We ran HSE06 on the O–Ga complex (Oᵢ–Ga_{Al}) in alpha-aluminium oxide in R-3c (lowest-energy configuration for each charge state) (remark: not checked against measurements) and found that its Fermi level above E_V at which the stable charge state changes between 0 and -2, for a hydrostatic volume change of -1.5% is 4.220 eV, its Fermi level above E_V at which the stable charge state changes between 0 and -2, for a hydrostatic volume change of +1.5% is 4.141 eV, its CTL (0/-2) referenced to the valence band edge, -2% in-plane biaxial strain on (001) is 4.244 eV, its CTL (0/-2) referenced to the valence band edge, +2% in-plane biaxial strain on (001) is 3.919 eV, its (0/-2) charge transition level above the VBM at -1% strain under uniaxial stress along [100], most favorable defect orientation is 4.200 eV and its (0/-2) charge transition level above the VBM at +1% strain under uniaxial stress along [100], most favorable defect orientation is 4.145 eV. We ran r2SCAN on Y_i in a-SiOCN:H (11% H) (charge state 0, averaged over the lowest-energy site in each cell) (remark: not checked against measurements; the glass is a bond-switching model; charge or spin leaves the guest in some cells) and found that its solution energy with respect to elemental bulk Y is -0.36 eV and its solution energy relative to a free Y atom is -4.47 eV. We ran r2SCAN on the S–C complex (S_{N}–C_{N}) in c-boron nitride (charge 0, atom: C with 4 B at 1.54 to 1.56 Å, part of the defect) and found that its QTAIM atomic charge of C in the ground state is -2.44 e. When a bilayer of GaSe-type Ga2SeTe (Te-Ga-Ga-Se from the bottom) on SnSe2 sliding from AbC AbbA to AbC BccB stacking (site letters run upward, cations lowercase and anions uppercase, layers constrained to equal in-plane lattice constants) is calculated with LDA (remark: not checked against measurements; rough, as the gap is nearly or fully closed; the LDA lacks long-range dispersion), the interlayer binding energy (in AbC AbbA stacking) is 12.75 meV/Å². When one impact of a neutral 25 eV Ar atom on Cl-passivated Si(100) (2×1), one Cl per dimer atom, after 6.8 per nm² of Cl-to-F exchange (incident at 0° to the surface normal, trajectory 1.31 Å and 0.63 Å from two Si atoms at 2.5 Å and 3.8 Å below the top respectively, 0 K slab, depth zero at the host's highest atom and increasing inward) is calculated with r2SCAN molecular dynamics (remark: one trajectory, not a mean), the instantaneous slab kinetic energy (t = 1.2 fs) is 0.00 eV, the instantaneous slab kinetic energy (t = 7.1 fs) is 0.00 eV, the instantaneous slab kinetic energy (t = 13 fs) is 0.01 eV, the instantaneous slab kinetic energy (t = 19 fs) is 0.10 eV, the instantaneous slab kinetic energy (t = 25 fs) is 0.41 eV and the instantaneous slab kinetic energy (t = 31.2 fs) is 0.75 eV. We ran HSE06 on a Lu-on-Hf substitution (Lu_{Hf}) in monoclinic hafnium dioxide in P2₁/c (charge +1, spin 1, about C1 symmetry, nucleus: O with 3 Hf at 2.05 to 2.15 Å, 2.66 Å from the atom with the most spin) (remark: a lower, rearranged state exists) and found that its isotropic hyperfine parameter a for ¹⁷O is -5.26 MHz, its ¹⁷O dipolar hyperfine coupling T (A∥ = a_iso + 2T) is -5.57 MHz, its spin density integrated over the atom's Voronoi cell is 0.065 electrons, its s-orbital spin population in the atom's PAW sphere is 0.002 electrons and its p-orbital spin population in the atom's PAW sphere is 0.059 electrons. When perovskite-type SrHfO₃ co-doped on the Sr sublattice with 1 Bi and 1 Li per 8 formula units (lowest-energy configuration found, zero stress, space group Pm) is calculated with PBEsol (remark: not checked against measurements), the lowest Γ-point optical phonon frequency (40-atom cell, no LO-TO splitting) is 30 cm^-1 and the maximum optical phonon frequency at Γ (40-atom cell, LO–TO splitting neglected) is 810 cm^-1. When an O atom (bonded to 2 Ga and 1 Zn at 1.80 to 1.97 Å) in amorphous GaZnO_x (Ga/Zn = 2/1) (quenched structure 4, no defects) is calculated with LAK on r2SCAN geometries (remark: such values missed their lab check; a learned potential made the glass), the C_Q (e²qQ/h) of ¹⁷O is 4.88 MHz.